First-principles data

We ran optB88-vdW on the (1 1 0) face of RuBa₂LiO₆ (space group Fm-3m, no. 225) (5.6 Å film) and found that its workfunction is 4.58 eV.
When the (1 0 1) face of Ru₃TaSi₂ (space group P4/mmm, no. 123) (11.1 Å film) is calculated with r2SCAN, the workfunction is 4.26 eV.
In the lab, undoped GeSe2 (amorphous) shows an optical gap of 2.18 eV (298 K, Tauc gap). We ran r2SCANh on Pd incorporated on the Ge sublattice in GeSe₂ (germanium diselenide) (space group I-42d, no. 122) (1 in 16) (remark: doubtful) and found that its computed widest band gap in the vicinity of the Fermi level is 0.886 eV.
When GaPd₂CaGe (space group P4/nmm, no. 129) is calculated with mBEEF, the density of states N(E) averaged over approximately EF ± 0.2 eV is 0.512 states/eV per atom.
We ran r2SCAN+SOC on SnAu₂Ba₂As (space group P-6m2, no. 187) and found that its density of states N(E) averaged over approximately EF ± 0.2 eV is 0.510 states/eV per atom.
When the (0001) face of Sn₂In₆Mg (space group P-3m1, no. 164) (9.9 Å film) is calculated with LDA (VWN) (remark: doubtful), the density of states N(E) averaged over approximately EF ± 0.2 eV is 0.667 states/eV per atom.
We ran PBEsol on the (001) surface of Mg4Sn3 (space group Immm) (11.3 Å film) and found that its workfunction is 3.48 eV.
When BiSn₂SbSe₆ (space group R3, no. 146) is calculated with PET-OMAD-S+D3(BJ) (machine-learned potential), the atomic volume is 26.0 Å³/atom.
When the (1 0 0) face of Zn₂MgS₃ (space group I-4m2, no. 119) (7.7 Å film) is calculated with MACE-MPA-0 (machine-learned potential), the surface energy σ is 0.46 J/m^2.
When Zn₂Sr₃Ba (space group P4mm, no. 99) is calculated with PBEsol, the elastic tensor component C33 is 30.87 GPa, the elastic tensor component C44 is 12.62 GPa, the Poisson's ratio νH in the Hill approximation is 0.213, the longitudinal sound velocity vl (polycrystalline) is 3.027 km/s, the transverse wave speed cT in a polycrystalline solid is 1.827 km/s and the Debye temperature ΘD from the average sound velocity is 181.3 K.
When the (11-20) face of BeSrAsH (space group P3m1, no. 156) (9.9 Å film) is calculated with r2SCAN+D3(BJ), the IP is 4.19 eV.
We ran PBEsol on Tl₂Co₃O₈ (space group C2/m, no. 12) and found that its E_f is -0.98 eV per atom.
We ran PBEsol on Nb substituting for Sc in YScPt2 (space group Fm-3m) (1 in 8) and found that its ΔE_sub is 2.22 eV.
When In incorporated on the Cu sublattice in Ca₂CuO₃ (dicalcium cuprate) (space group Immm, no. 71) (1 in 5) is calculated with r2SCAN, the a-axis lattice constant is 3.236 Å, the b-axis lattice constant is 3.856 Å, the cell parameter along the c axis is 12.32 Å, the ⟨d⟩ from the doped site to its 4 NNs is 2.047 Å and the relative change in mean atomic volume is 3.361 %.
In experiments on SrFeO3 (Pm-3m), the ordered moment is 2.7 μB (cubic perovskite, for Fe, spiral order, near-stoichiometric oxygen). We ran LDA on perovskite strontium ferrate(IV) and found that its density of states N(E) averaged over approximately EF ± 0.4 eV is 0.254 states/eV per atom, its DOS spin polarization near EF is -33.89 % and its maximum local spin moment is 2.818 μB.
When GaIrCaBa (space group R3m, no. 160) is calculated with PET-OMat-S (machine-learned potential), the lowest zone-center optical phonon frequency (negative if imaginary) is 57.77 cm⁻¹.